Calculated properties

bare monoclinic-phase HfO₂ (001) substrate, surface Hf atom (bonded to 4 O, and to 2 Cl of the adsorbate; 0.8 Å below the adsorbate-free surface's top heavy atom) beside intact adsorbed HfCl4, surface coverage 0.95 nm⁻² by HSE06 ΔSCF on r2SCAN+rVV10 geometries (remark: its lab check passed, but had no case like this; the surface is metastable, as it has a lower form; partly dissociated, with a bond stretched by over 18%; a bond of the surface opens; less sure for a transition metal in a compound) → E_B(Hf 4f7/2) − E_B(substrate Hf 4f7/2) 0.31 eV
loss of one H atom from adsorbed Mo(CH₂CHCH₂)₄ to the Mo(110) surface, leaving Mo(CH₂CHCH₂)₃(CH₂CHCH)* and H*, at a NH precoverage of 9.1 per nm², surface cell area 1.75 nm² by r2SCAN+rVV10//rev-vdW-DF2 (remark: the same calculation in rev-vdW-DF2 missed its lab check on clean surfaces' barriers; the layer rearranges into a higher form than its reference, and a lower one may exist; the layer has a lower arrangement that the search missed; a lower path may have been missed) → forward activation barrier from the adsorbed reactant 0.99 eV
amorphous GaZnO_x (Ga/Zn = 1/5), 11 O atoms (those within 4 Å of the defect) at an O vacancy holding one H (charge +1; as H on metal; the missing O was bonded to 1 Ga and 3 Zn; nearest metals Ga at 1.8 Å, Zn at 2.0 Å, Zn at 2.5 Å, Zn at 2.7 Å and Ga at 3.2 Å) by DFT (r2SCAN) (remark: not checked against measurements; a learned potential made the glass; without the cell's charged background, about 0.2 eV higher per unit of positive charge) → average initial-state O 1s core-level binding energy shift relative to the same atoms in the defect-free structure 0.15 eV
(101)-oriented α-cristobalite SiO₂ with a single-silanol surface concentration of 4.9 × 10¹⁴ cm⁻², C atom (in a molecule with no bond to the surface; bonded to 2 H and 2 C; one of 5 alike) of intact adsorbed (1,5-cyclooctadiene)(ethylcyclopentadienyl)iridium, surface coverage 0.61 nm⁻² by r2SCAN ΔSCF on r2SCAN+rVV10 geometries (remark: not checked against measurements) → core-level C 1s binding-energy shift (relative to C bonded to 2 H and 2 C in gaseous Ir(EtCp)(cod), a mean over 5 such atoms) 0.03 eV, initial-state part of the C 1s shift (relative to C bonded to 2 H and 2 C in gaseous Ir(EtCp)(cod), a mean over 5 such atoms) 0.51 eV, final-state (screening) part of the C 1s shift (relative to C bonded to 2 H and 2 C in gaseous Ir(EtCp)(cod), a mean over 5 such atoms) -0.48 eV
4H-silicon carbide (P6₃mc), silicon-site vanadium neighboring a missing carbon atom, in the hh configuration (C on h, Si on h), M = 1 μB (q = +2) and 2 μB (q = +1), metastable structure at q = +2 by DFT (r2SCAN) (remark: one charge would lose its carrier to a band; such barriers missed their lab check, and real ones can be far lower) → hole capture barrier E_b (classical, CCD, initial charge state q = +1) 0.18 eV, Marcus barrier for valence-band hole capture by the +1 charge state 0.18 eV
the gas-phase dissociative electron attachment e⁻ + HfCl3(OEt) → HfCl3⁻ + OEt by CCSD(T)//ωB97X-D3(BJ) (remark: not checked against measurements; a structure keeps a stray imaginary mode) → thermodynamic threshold (T = 0 K) 4.02 eV
clean β-Ga₂O₃(010) slab, surface Ga atom (bonded to 3 O, and to 2 F of the adsorbate; 0.1 Å above the adsorbate-free surface's top heavy atom) beside reacted MoF6 (split into F4Mo (on Ga and O) and 2 × F (on Ga)), surface coverage 0.73 nm⁻² by r2SCAN ΔSCF on r2SCAN+rVV10 geometries (remark: its lab check passed, but had no case like this; the surface is metastable, as it has a lower form; other products may be lower) → E_B(Ga 2p3/2) − E_B(substrate Ga 2p3/2) 0.97 eV, initial-state component of the Ga 2p3/2 binding energy shift with respect to the substrate line 0.65 eV, Ga 2p3/2 final-state shift vs. the substrate line 0.32 eV
B-niobium pentoxide (C2/c), B_Nb by DFT (r2SCAN) (remark: the spin is unsure) → number of unpaired spins in charge state +3 1, number of unpaired spins in charge state +2 2, number of unpaired spins in charge state -2 0.0, m_loc(B), q = +3, PAW-sphere projection 0.00 μB, m_loc(B), q = +2, PAW-sphere projection 0.00 μB
MgO (magnesium oxide), Ga_Mg-Sc_Mg associate, charge-state-specific ground-state geometry by hybrid DFT (HSE06) (remark: the pair may not be bound; not checked against measurements) → lowest principal value of the elastic dipole tensor for q = +2, E_F = E_VBM (positive = expansive) 5.4 eV, elastic dipole tensor, middle principal component, q = +2, E_F at VBM, positive if the defect expands the lattice 5.7 eV, maximum principal elastic dipole, charge +2, E_F − E_VBM = 0 (positive for expansion) 5.9 eV
Co(0001)-supported Fe5 cluster, unreacted with the surface by RPBE (remark: the same calculation in r2SCAN+rVV10 missed its lab check) → energy difference between heaped or upright and flat-lying structures (former minus latter) 0.73 eV
Ru(C6H6)(chd) adsorbed on Ru(10-15) precovered with 5.9 CO per nm², 1.69 nm² cell, chd: 1,3-cyclohexadiene by optB88-vdW//rev-vdW-DF2 (remark: the same calculation in rev-vdW-DF2 missed its lab check on clean surfaces; an adsorbate's ring lies on the surface, and has nearly left its metal; an adsorbed state may be short-lived) → weakening of adsorption relative to the clean surface (positive if weaker) -0.05 eV
Si₂Cl₆ on Ni/Si-terminated NiSi(111) with preadsorbed Cp (1.9 nm⁻²), surface cell area 1.54 nm² by RPBE//rev-vdW-DF2 (remark: the same calculation in rev-vdW-DF2 missed its lab check on clean surfaces; the clean surface's cell may differ in width) → weakening of adsorption relative to the clean surface (positive if weaker) 0.08 eV
gaseous Ga(allyl)Me, name: (allyl)(methyl)gallium by binary-encounter-Bethe (BEB) theory on G0W0 levels//ωB97X-D3(BJ) (remark: not checked against measurements) → ⟨σ_ion v⟩ for Maxwellian electrons at kT_e = 2 eV 8.9e-16 m³/s, ⟨σ_ion v⟩ for Maxwellian electrons at kT_e = 3 eV 5.1e-15 m³/s, ⟨σ_ion v⟩ for Maxwellian electrons at kT_e = 5 eV 2.6e-14 m³/s, ⟨σ_ion v⟩ for Maxwellian electrons at kT_e = 10 eV 1.2e-13 m³/s
Y,W co-doped antipolar orthorhombic Pbca ZrO₂ with 12.5% Y and 6.25% W on the cation sites, relaxed lattice parameters and positions (zero stress), one Zr₂₆Y₄W₂O₆₄ SQS, no configurational averaging by HSE06 on r2SCAN+rVV10 geometries (remark: not checked against measurements) → calculated E_gap (counting any defect levels) 3.86 eV
*CH₃OH → *CH₃O + *H on the Hf/N-terminated HfN(100) facet by harmonic transition-state theory on r2SCAN+rVV10//rev-vdW-DF2 (remark: the same calculation in rev-vdW-DF2 missed its lab check on barriers) → lg(k_fwd/s⁻¹) at 200 °C 10.6, lg(k_fwd/s⁻¹) at 300 °C 11.0, lg(k_fwd/s⁻¹) at 400 °C 11.2, log10 of the reverse rate constant in s⁻¹ at 300 °C, per site at unit coverages -6.1, log10 of the reactive sticking coefficient at 300 °C 0.0
amorphous In-Ga-Zn oxide (In:Ga:Zn = 1:3:6), O atom (of a hydroxyl; neighbours Zn at 2.05 Å (which has 4 O), Zn at 2.06 Å (4 O), Zn at 2.09 Å (4 O); H at 1.005 Å; 1.0 Å from the defect) at interstitial H (charge +1; as a hydroxyl; nearest metals Zn at 2.3 Å, Zn at 2.4 Å, Zn at 2.8 Å, Zn at 2.9 Å and In at 2.9 Å) by r2SCAN with a full core hole (remark: such values missed their lab check; a learned potential made the glass) → oxygen K-edge absorption threshold shift ΔE relative to the same atom in the absence of the defect 1.58 eV, O K-edge absorption centroid shift relative to the same atom without the defect 0.93 eV